Within r2SCAN+rVV10, the etch step SF4(g) → F (on 1 Si) + SF3 (on 1 Si) (SF4 breaking its S-F bond) on clean Si(100)-p(2×2) surface with buckled dimers (1.18 nm² cell) (remark: not checked against measurements; no saddle was found; the barrier from the intact adsorbed state is unknown) is found to have an activation energy Ea referenced to the path's starting point of 0.00 eV. Within rev-vdW-DF2//r2SCAN+rVV10, the reaction Al(iBu)3 → AlC8H18* + C4H9* (Al(iBu)3 = triisobutylaluminium) on amorphous SiO2 surface bearing 4.1 OH groups per nm² (1.45 nm² cell) (remark: r2SCAN+rVV10 missed its lab check on barriers; one patch of a glass that a learned potential made; the slab has a lower form) is found to have an activation barrier relative to the adsorbed state of 1.19 eV and an apparent activation energy relative to the separated reactants of -0.11 eV. Within RPBE//r2SCAN+rVV10, the etch step (*Si)2GeF2 + F(g) → (*Si)GeF3 + *Si• (F• breaking the Ge-Si back bond, from the Ge side; once the site has reacted with 1 F2) on Si0.5Ge0.5(100)-(2×1), with one F on each dimer atom (at a site where one Ge atom starts bonded to F at 1.72, F at 1.77, Si at 2.39, Si at 2.40 Å, 1.22 nm² cell) (remark: r2SCAN+rVV10 missed its lab check on barriers; a barrierless path may exist; a lower path may exist; its electronic state is in doubt; one random arrangement of the alloy; semilocal DFT tends to lower or remove radicals' barriers; the etchant has already bound at the start; the path was followed in a higher electronic state; the saddle may be that of another motion) is found to have an energy barrier from the start of the reaction path of 0.34 eV. Within HSE06-D3(BJ)//r2SCAN+rVV10, the reaction N-Hf(C5H5)(NMe2)2* + NH3 → N-Hf(C5H5)(NH2)(NMe2)* + HNMe2 (co-reactant's ligand exchange; following N-H* + HfCp(NMe2)3 → N-Hf(C5H5)(NMe2)2* + HNMe2; the grafted Hf is bonded to one NH of the surface) on β-Si3N4(0001) with 6.0 NH2 and 6.0 NH per nm² (1.50 nm² cell) (remark: r2SCAN+rVV10 missed its lab check on barriers) is found to have an Ea from the adsorbed state of 0.81 eV, a TS energy vs. separated reactants of 0.47 eV, a ΔE‡_rev (adsorbed products) of 0.35 eV and an overall energy barrier including desorption (largest rise from any state to a later one) of 0.81 eV.